rigid-ion Morse (force field) run on MgZn2O3 in I-4m2, +1% biaxial strain in the (110) plane finished: volume per atom = 11.8 Å³ per atom
HSE run on monoclinic Pb3GeTeSSe2 in C2/m, no. 12, cell parameters taken from Pb3SnTeSSe2 finished: computed band-gap energy = 0.84 eV
LAK run on tetragonal AlIrTiCa in P4/nmm, no. 129, biaxially strained by -1.5% in the (110) plane finished: computed band-gap energy = 0.00 eV
r²SCAN run on orthorhombic AlGa2Te4 in Aem2, no. 39 (remark: doubtful: it includes the strain energy of another functional's geometry) finished: E − E(I-42m ordering) = 21.50 meV atom⁻¹
GGA-PBEsol run on PdCoNi4 in Pmmm finished: DOS near E_F (about ±0.2 eV) = 1.321 states/eV per atom, spin polarisation in the vicinity of the Fermi level = -75.20 %, largest local magnetic moment (spin contribution) = 1.779 Bohr magnetons
BEEF-vdW run on rhombohedral KHCl2 in R-3m, no. 166 finished: computed band-gap energy = 5.15 eV
HSEsol run on tetragonal FeLuNSe in P4/mmm, no. 123 (remark: not the ground state) finished: net spin moment = 0.97 Bohr magnetons per atom
PET-OMat-S (machine-learned potential) run on rhombohedral AuPd2Fe in R-3m, no. 166 (remark: without LO-TO splitting) finished: highest-frequency Γ mode without LO–TO splitting = 256 cm⁻¹
MACE-MPA-0 (machine-learned potential) run on tetragonal CoFeMn2C4 in I-4, no. 82, -3.6% [001] uniaxial strain, lateral dimensions fixed finished: ΔE vs. the undeformed cell = 8.310 meV atom⁻¹, uniaxial stress (tension positive) = -8.004 GPa
vdW-DF2 run on tetragonal NbTl2O3F in I4mm, no. 107 finished: E_f = -2.37 eV atom⁻¹
MN15-L run on Mg2PbS3 in P-3m1 finished: electron effective mass = 0.45 m0
MS2 run on orthorhombic AlYGeO5 in Pbam, no. 55, biaxially strained by +4.5% in the (010) plane finished: computed band-gap energy = 4.06 eV
HSE run on monoclinic Te2SeSO8 in Cm, no. 8, -2.4% [100] uniaxial strain, lateral dimensions fixed finished: computed band-gap energy = 4.19 eV
DFT-LDA run on hexagonal GaAlFe6B in P-6, no. 174, spin polarization neglected finished: DOS near E_F (about ±0.2 eV) = 1.772 states/eV per atom
SOGGA run on rhombohedral Cu3MoTi3 in R3m, no. 160, external pressure of 4.5 GPa finished: DOS near E_F (about ±0.2 eV) = 0.935 states/eV per atom
GGA-PBEsol run on monoclinic KO3Br in P2_1/m, no. 11, cell parameters taken from KO3Cl finished: lowest q = 0 optical phonon frequency ν_opt (minus sign if imaginary) = 45.02 cm⁻¹, average electronic part of the relative permittivity = 2.709, static refractive index n(0) averaged over directions = 1.646 [expt.: unstrained KO3Br (rhombohedral, R3m): refractive index = 1.68 (single crystal, at 589 nm, in the basal plane)]
GGA-PBEsol run on rhombohedral Sn4ZnNi2 in R-3m, no. 166 (remark: without LO-TO splitting) finished: highest-frequency Γ mode without LO–TO splitting = 213 cm⁻¹
MS-PBEl run on orthorhombic GaIn2As3 in Immm, no. 71 finished: DOS near E_F (about ±0.2 eV) = 0.549 states/eV per atom
PET-OMat-S (machine-learned potential) run on monoclinic Ni3IrGe2Si2 in Pm, no. 6, +2.4% uniaxial strain parallel to [001] finished: volume per atom = 13.7 Å³ per atom
CAM-B3LYP run on rhombohedral Al3BN4 in R3m, no. 160 finished: computed band-gap energy = 7.76 eV
r²SCAN run on trigonal Sn2CuCo in P-3m1, no. 164 finished: lattice constant a = 4.001 Å, lattice parameter c = 5.079 Å, crystal density = 8.489 g cm⁻³, mean distance to the closest neighbouring atom = 2.560 Å
MACE-MPA-0 (machine-learned potential) run on TaP in I41md, +3% biaxial strain in the (100) plane, other dimensions held finished: ΔE vs. the undeformed cell = 36.08 meV atom⁻¹, mean in-plane stress (negative in compression) = 11.37 GPa
BEEF-vdW run on Cd5ZnS2Te4 in Cm finished: directionally averaged hole effective mass (harmonic mean) = 0.189 m0
rVV10 run on orthorhombic WTiV2S8 in Pmm2, no. 25 finished: volume per atom = 18.5 Å³ per atom